Simulation summary

With DFT-r2SCAN, we obtain for C on O's site next to Sn on Hf's site in monoclinic HfO2 (space group P21/c) (charge +4, at a 3-fold site of O, C1 symmetry, local vibrational mode: the 2nd highest of 3) a fraction of the mode's kinetic energy localized on the defect's C atom of 0.71, a proportion of the vibrational mode's kinetic energy carried by an O neighbour 1.30 Å away from the C of the defect (greater share of 2 such neighbours) of 0.15 and a fraction of the mode's kinetic energy on an O atom 1.30 Å from the defect's C (smaller fraction of 2 such atoms) of 0.12.
With PBEsol ΔSCF on r²SCAN+rVV10 geometries, we obtain for a surface O atom (bonded to Ru, and to Si of the adsorbate; 0.8 Å above the adsorbate-free surface's top heavy atom) beside reacted SiH3Cl (split into ClHSi (on O and Ru) and 2 × H (on Ru)) on Ru(0001) with one hcp-bound O atom per four top-layer Ru atoms (2×2 periodicity) (adsorption density 0.99 nm⁻²) (remark: its lab check passed, but had no case like this; other products may be lower) an O 1s core-electron binding energy (CEBE) from EF on a scale anchored to one measured line of 529.48 eV.